{"formula": "defect complex V_O + 2 H near the heterointerface of an amorphous Al2O3 film on amorphous InGa3Zn2O8", "case": "a-Al2O3 side of interface 1, d = 5.2 Å", "xc": "HSE06", "remark": "one site in one model; the passivant doesn't stay bonded at the defect; this method missed its lab check", "+4/+2 CTL referenced to the VBM of amorphous InGa3Zn2O8 [eV]": 2.38}